Simulation summary

[r2SCAN+rVV10] GaN(0001) with three F for every four top Ga atoms, ligand transfer F* + Hacac → acac* + HF, which hands acac to a top Ga atom (originally bonded to 3 N and 3 F), 1.40 nm² surface cell (remark: the polar slab has an unscreened field): zero-point correction to the adsorption energy before reaction = 0 eV
[PBEsol on HSE06 geometries] InGaZnO4 (space group P2/m), Mn on Ga's site, Ga and Zn ordered in rows, charge -1, spin 5/2, about Cs symmetry, nucleus: Ga with 5 O at 1.84 to 2.22 Å, 3.33 Å from the atom with the most spin, mean of 2 alike: net spin on the atom (in its Voronoi cell) = 0.009 electrons